Crystal; Case; Theory; Remark; Electron affinity χ [eV]
BiSbSeTe2; sheet, +4% biaxial strain in its plane; HSEsol; doubtful; 5.26
ordered In₀.₇₅Ga₀.₂₅S; ultrathin sheet, keeping the In₃GaSe₄ lattice; PBEsol; doubtful; 4.99
GeSb2S4; sheet; HSE06@PBE; doubtful; 4.70
iridium tribromide; ultrathin sheet; HSEsol; -; 3.49